DFT results

Calculations on hexagonal Ti<sub>2</sub>CuAg<sub>3</sub> [No. 187] with HSE03 yield an average volume per atom of 16.2 Å³ per atom.
Calculations on triclinic Cs<sub>3</sub>CuF<sub>6</sub> [No. 2] (under 6 GPa) with HSE06 yield an average volume per atom of 18.3 Å³ per atom.
Calculations on trigonal MnNi<sub>3</sub>Ga<sub>2</sub> [No. 164] (+1.5% equibiaxial strain in (0001)) with HSE06 (remark: doubtful) yield an average volume per atom of 12.7 Å³ per atom.
Calculations on monoclinic Ag<sub>10</sub>InSn [No. 12] (+3% equibiaxial strain in (001)) with r²SCAN yield an average volume per atom of 18.3 Å³ per atom.